First-principles data

Fe2Co3Ga(10-13) surface in P-3m1, trigonal
functional: r2SCAN meta-GGA
work function: 4.6 eV

Ni2Si (dinickel silicide) in P-3m1, trigonal, (01-11) slab, NSP calculation
functional: r2SCAN meta-GGA
work function: 5.0 eV
experimental value: Ni2Si (Pnma): work function 4.9 eV